| Formula | Symmetry | System | Functional | Remark | Result |
|---|---|---|---|---|---|
| monoclinic zirconium dioxide | - | Cd on the Zr site, total magnetic moment 0 μB for q = 0 and 1 μB for q = -1 | HISS | a lower electronic state was found; one charge is never the lowest (negative U); such values missed their lab check | relaxation energy (charge 0, from the geometry of charge -1) 3.34 eV |
| tetragonal STO | No. 140 | Mo on the Ti site, total magnetic moment 0 μB for q = +2 and 1 μB for q = +1 | r2SCAN meta-GGA | depends on the cell's size; may include a distortion of the host itself; such values missed their lab check | relaxation energy (charge +2, from the geometry of charge +1) 0.79 eV; Huang Rhys factor (charge +2, from the geometry of charge +1) 15; effective phonon energy (charge +2, along the +2/+1 configuration coordinate) 42 meV; effective phonon energy (charge +1, along the +2/+1 configuration coordinate) 40 meV; emission width at 0 K (hole capture at charge +1) 0.53 eV |
| diamond cubic silicon | - | complex formed by Te at a substitutional site and Bi at a substitutional site, total magnetic moment 1 μB for q = +2 and 0 μB for q = +1 | HISS | one charge is never the lowest (negative U); it has rearranged away from the named sites; the pair isn't bound at some charges; such values missed their lab check | relaxation energy (charge +2, from the geometry of charge +1) 0.48 eV; relaxation energy (charge +1, from the geometry of charge +2) 0.53 eV |
| β-gallium(III) oxide | - | vanadium on the Ga site, on Ga bonded to 6 O at 2.00 Å on average, magnetization 1 μB per cell at charge +1 and 2 μB per cell at charge 0 | r2SCAN meta-GGA | such values missed their lab check | relaxation energy (charge +1, from the geometry of charge 0) 0.88 eV; Huang Rhys factor (charge +1, from the geometry of charge 0) 15; effective phonon energy (charge +1, along the +1/0 configuration coordinate) 54 meV; relaxation energy (charge 0, from the geometry of charge +1) 0.90 eV; Huang Rhys factor (charge 0, from the geometry of charge +1) 15; effective phonon energy (charge 0, along the +1/0 configuration coordinate) 52 meV |